First-principles data

We ran GGA-PBEsol on the band of the C-C stretch of CH2 bonded to two C (mixed with the bend of CH bonded to two C and Ir; rock of CH2 bonded to two C; the 3rd highest in wavenumber of 4 such; one mode per cell) at the reacting site after the step O-H* + Ir(EtCp)(cod) → O-Ir(cod)* + EtCpH (cod = 1,5-cyclooctadiene) on α-cristobalite SiO₂(101) slab bearing 4.9 single silanols (≡Si-OH) per square nanometer of surface (in-plane cell area of 1.6 nm²) (remark: such values missed their lab check in r2SCAN+rVV10; another conformer than in r2SCAN+rVV10; the product may have lower forms) and found that its harmonic wavenumber is 871 cm-1.
When the band of the symmetric Si-Cl stretch of Cl bonded to Si (the 2nd highest in wavenumber of 3 such; one mode per cell) at the reacting site before the step O-H* + O-Si(SiCl3)Cl2* → (O)2Si(SiCl3)Cl* + HCl (earlier: Si2Cl6 binds at O-H and loses Cl as HCl; SiCl3 = trichlorosilyl) on amorphous InGaZnO₄ slab bearing 6.9 OH per square nanometer of surface (in-plane cell area of 1.2 nm²) is calculated with GGA-PBEsol (remark: such values missed their lab check in r2SCAN+rVV10; one small patch, and a learned potential made the glass), the harmonic wavenumber is 439 cm-1.
When the band of the Si-H stretch of SiH bonded to three Si (one mode per cell) beside the reacting site before the step SiH2Cl2(g) → SiH2Cl* + Cl* (at two neighbouring top atoms (bare Si and bare Si)) on otherwise H-covered Si(111) (1.2 nm² cell) is calculated with r2SCAN+rVV10, the harmonic wavenumber is 2147 cm-1, the anharmonic wavenumber (Morse estimate) is 2068 cm-1 and the harmonic wavenumber with D in place of H is 1544 cm-1.
When the band of the wag of CH2 bonded to two C (mixed with the C-C stretch of CH2 bonded to two C; C-C stretch of CH bonded to two C and Ru; the lower in wavenumber of 2 such; one mode per cell) at the reacting site after the step Ru(chd)(CO)3 → Ru(chd)(CO)2* + CO (chd = 1,3-cyclohexadiene) on β-Si₃N₄(0001) with NH₂ and NH coverages of 6.0 and 6.0 nm⁻² (in-plane cell area of 1.5 nm²) is calculated with rev-vdW-DF2 (remark: such values missed their lab check in r2SCAN+rVV10; the product may have lower forms), the harmonic wavenumber is 1239 cm-1.
We ran r²SCAN on a C–Y defect pair (C_{O}–Y_{Hf}) in ferroelectric orthorhombic hafnium(IV) oxide (charge -1, at a 4-fold site of O, C1 symmetry, local vibrational mode: the only one, an asymmetric Hf-C-Hf stretch) (remark: its lab check passed, but had no case like this) and found that its harmonic wavenumber is 861 cm-1 and its harmonic wavenumber (¹³C in place of ¹²C at the defect's C) is 833 cm-1.